Calculated properties

Formula	Symmetry	Case	Functional	Remark	Result
MgZn5O6	R3	+1% biaxial strain in the (0001) plane	DFT-PBE	-	hole effective mass (harmonic mean over directions) 0.571 m_0; strain energy per atom 1.469 meV/atom; average in-plane stress (tensile positive) 2.023 GPa
SrCaZr2O6	P4/mmm	-	DFT-PBEsol	-	mean atomic volume 14 Å³ per atom
GeSi5C6	P3m1	-3% biaxial strain in the (0001) plane	HSE06@PBE	-	calculated VBM–CBM gap 2.4 eV
Fe5AgF12	Cmmm	-	DFT-r2SCAN	-	net magnetization 0.3 Bohr magnetons per atom
RuIn3	P42/mnm	-	rVV10	doubtful: it includes the strain energy of another functional's geometry	ΔHf -0.1 eV atom⁻¹
PbSiAs2	R3m	-	PBE+D3(BJ)	-	density of states within about 0.2 eV of the Fermi energy 0.154 states/eV per atom; mean carrier speed at the Fermi energy 3.715 10⁵ m/s
Sc2InYN4	P2/m	-	revPBE	doubtful: it includes the strain energy of another functional's geometry	ΔHf -1.1 eV atom⁻¹
HfNbTi2Si4	Pmmm	at 2.5 GPa	DFT-PBEsol	-	density of states within about 0.2 eV of the Fermi energy 0.547 states/eV per atom